[r2SCAN meta-GGA] hexagonal Br1 Cl2 K1 in P6_3/mmc: heat of formation = -1.22 eV atom⁻¹
[HSE06 hybrid DFT] trigonal Ag1 Cs1 F6 Pb1 in P312: heat of formation = -2.07 eV atom⁻¹
[r2SCAN+SOC] rhombohedral N1 Sb1 Ti2 in R3m: heat of formation = -1.12 eV atom⁻¹
[r2SCAN meta-GGA] trigonal Ag1 La1 Pt2 Si2 in P-3m1: heat of formation = -0.81 eV atom⁻¹
[BLYP] trigonal Hf1 Ir2 Sc2 in P-3m1: heat of formation = -1.05 eV atom⁻¹
[PET-OMat-S (machine-learned potential)] K3Na6AsP2 in Immm: heat of formation = -0.30 eV atom⁻¹
[DFT (PBEsol)] orthorhombic Cd1 Pb4 S2 Se3 in Imm2: heat of formation = -0.33 eV atom⁻¹
[DFT (PBEsol)] trigonal C2 Ta2 Ti1 W1 in P3m1: heat of formation = -0.56 eV atom⁻¹
[HSE06 hybrid DFT] orthorhombic Fe1 Ta5 in Cmmm: heat of formation = 0.18 eV atom⁻¹
[MACE-MPA-0 (machine-learned potential)] orthorhombic Fe1 Ge2 Mn3 Ni2 in Fmmm: heat of formation = -0.14 eV atom⁻¹
[r2SCAN+rVV10] TiNi in P4/nmm: heat of formation = -0.28 eV atom⁻¹ [lab value: TiNi (phase not stated): formation enthalpy -15.9 kcal/mol (298 K)]
[vdW-DF-C09] trigonal Ni1 Pt1 Si1 in P3m1: heat of formation = -0.52 eV atom⁻¹
[SevenNet-0 (machine-learned potential)] cubic Ag1 Ca2 Cd1 in Fm-3m: heat of formation = -0.35 eV atom⁻¹
[DFT (PBEsol)] monoclinic Ca1 O7 Ti2 Zr1 in C2: heat of formation = -3.25 eV atom⁻¹ [lab value: Ca1 O7 Ti2 Zr1 (zirconolite, C2/c): formation enthalpy -3713.8 kJ/mol (298.15 K, oxide melt solution calorimetry)]
[optB88-vdW] trigonal S3 Se3 Sn2 Ti1 in P3m1: heat of formation = -0.68 eV atom⁻¹
[rev-vdW-DF2] trigonal N3 W1 Zr2 in P-3m1 (remark: doubtful: it includes the strain energy of another functional's geometry): heat of formation = -1.33 eV atom⁻¹